MS2 gives a sheet of Tl4H3F (remark: doubtful) an ionization potential of 4.7 eV.
DFT-r2SCAN gives a Bi$_\text{Si}$ center in rutile-type SiO$_{2}$ (1 in 8) (remark: doubtful) a ΔE$_{sub}$ of 10.2 eV.
MS2 gives a (110)-oriented rock-salt CaSe surface (12.5 Å film) an ionization potential of 4.5 eV.
DFT-PBEsol gives a (100)-oriented Fe3 Ni2 surface [C2/m, monoclinic] (5.7 Å film) a total magnetic moment per atom of 1.9 μ_B/atom.